Calculations on the asymmetric 43.1° grain boundary (3 -15 5)/(13 -9 3) (Σ37) in fcc Ir with LAK + Landauer transport (remark: the same calculation in r2SCAN missed its lab check; a form of nearly equal energy has another resistance) yield a specific resistance of 0.734 fΩ m², a mean electron reflectivity seen from the (3 -15 5) grain of 59.8 %, a mean electron reflectivity seen from the (13 -9 3) grain of 59.4 % and a Landauer–Büttiker conductance per unit area of 0.8110 ×10¹⁵ S/m².
Calculations on the asymmetric 41.0° grain boundary (1 -11 7)/(3 -3 1) (Σ57) in bcc Mo with r²SCAN + Landauer transport (remark: this method missed its lab check; a form of nearly equal energy has another resistance) yield a specific resistance of 0.997 fΩ m², a mean electron reflectivity seen from the (1 -11 7) grain of 54.5 %, a mean electron reflectivity seen from the (3 -3 1) grain of 54.0 % and a Landauer–Büttiker conductance per unit area of 0.5439 ×10¹⁵ S/m².
With r²SCAN + Landauer transport, we obtain for the Σ3 (110) twist grain boundary in bcc W (remark: this method missed its lab check; may not be converged) a specific resistance of 1.48 fΩ m², an average reflection probability R of 54.4 % and a Landauer–Büttiker conductance per unit area of 0.3669 ×10¹⁵ S/m².
With r²SCAN + Landauer transport, we obtain for fcc-Rh(111)/C/fcc-Rh(111) with an interfacial C areal density of 7.1 nm⁻² (written from bottom to top, close-packed rows parallel, upper lead a twin of the lower) (remark: this method missed its lab check on sharp joins of pure metals; an idealized interface; it has moments that may be an artifact) a specific resistance of 0.380 fΩ m², an average reflection probability R of 45.2 % and a Landauer–Büttiker conductance per unit area of 1.190 ×10¹⁵ S/m².
Calculations on the Σ13 (431)[-111] symmetric tilt grain boundary in CsCl-type NiAl with r²SCAN + Landauer transport (remark: this method missed its lab check on pure metals' clean boundaries) yield a specific resistance of 0.856 fΩ m², an average reflection probability R of 47.2 % and a Landauer–Büttiker conductance per unit area of 0.5508 ×10¹⁵ S/m².
With r²SCAN + Landauer transport, we obtain for the Σ15 (5-12)[11-2] symmetric tilt grain boundary in fcc Cu (remark: this method missed its lab check) a specific resistance of 0.128 fΩ m², an average reflection probability R of 12.8 % and a Landauer–Büttiker conductance per unit area of 0.9968 ×10¹⁵ S/m².
Calculations on 7 atomic planes of N-terminated cubic (rock-salt) TaN(111) sandwiched between two bcc W(110) electrodes (bottom/middle/top, surface cell ratio 6:5:6, ε_max = 1.3%, in-plane rotation of close-packed rows between adjacent crystals 19° (lower interface), 19° (upper interface)) with r²SCAN + Landauer transport (remark: this method missed its lab check on sharp joins of pure metals; an idealized interface; a lower structure may exist) yield a specific resistance of 3.94 fΩ m², an average reflection probability R of 76.4 % and a Landauer–Büttiker conductance per unit area of 0.1938 ×10¹⁵ S/m².
Calculations on the Σ5 (430)/(100)[001] asymmetric tilt grain boundary in fluorite NiSi2 with PBEsol + Landauer transport (remark: the same calculation in r2SCAN missed its lab check on pure metals' clean boundaries) yield a specific resistance of 2.70 fΩ m², a mean electron reflectivity seen from the (430) grain of 61.3 %, a mean electron reflectivity seen from the (100) grain of 59.0 % and a Landauer–Büttiker conductance per unit area of 0.2227 ×10¹⁵ S/m².